First-principles data

Formula; Case; Method; Remark; E_seg^FS, substitutional solute from bulk CuAl₂ to the CuAl₂ fracture surface (negative = bound) [eV]
Cu-site Co at the Al-terminated θ-CuAl₂(001)–BLG coincidence interface; one solute atom per 1.08 nm², matched at 3:20 surface cells, rotated by 15°, graphene strained by 3.5% and -0.4%; r²SCAN+rVV10; "not checked against measurements; an idealized interface, with no sites tried inside the graphene"; -0.12